Calculated properties

## bare monoclinic HfO2(-111), surface Hf atom (bonded to 6 O, and to Cl of the adsorbate; 1.3 Å below the adsorbate-free surface's top heavy atom; one of 3 alike) beside the adsorbed product of the step TiCl3* → TiCl2* + Cl* (earlier: TiCl4 dissociates at its bond to Cl), coverage 0.76 per nm²
PBEsol ΔSCF on r2SCAN+rVV10 geometries results
remark: its lab check passed, but had no case like this; its calibration, in a metal, may not carry over; the product may have lower forms; less sure for a transition metal in a compound
core-level Hf 4f7/2 binding energy (from the vacuum level of the adsorbate-free surface, calibrated to one measured line): 21.49 eV